With RPBE ΔSCF on r2SCAN+rVV10 geometries, we obtain for a Ru atom (bonded to 7 C, and to 2 Al and 2 Ru of the surface) of intact adsorbed Ru(EtCp)2 on pristine RuAl(110) (coverage 1.00 per nm²) (remark: not checked against measurements; partly dissociated, with a bond stretched by over 18%; at best metastable, as a reacted form is lower; less sure for a transition metal in a compound) a core-level Ru 3d5/2 binding-energy shift (relative to Ru bonded to 10 C in gaseous Ru(EtCp)2, after adding the adsorbate-free surface's work function) of -1.12 eV.